- Al1 Cu1 Mg1 in Imma, No. 74: r²SCAN mean Bader charge (Mg) 1.57 e, mean Bader charge (Cu) -1.68 e, mean Bader charge (Al) 0.11 e
- C14H18N2Ni2O14 in P-1: r2SCAN+U+rVV10 mean Bader charge (N) -1.31 e, mean Bader charge (H) 0.46 e, mean Bader charge (Ni) 1.36 e, mean Bader charge (C) 0.65 e, mean Bader charge (O) -1.26 e